Calculated properties

Task: estimate the r2SCAN+rVV10 result for Sc2Te3 (space group Fddd) (at 300 K).
Answer: frequency below which heat is carried in 100 nm grains (50%) 44 cm-1 and frequency below which heat is carried in 100 nm grains (90%) 122 cm-1

Task: estimate the r²SCAN result for KLi6BiO6 (space group R-3m).
Answer: static dielectric constant 9.5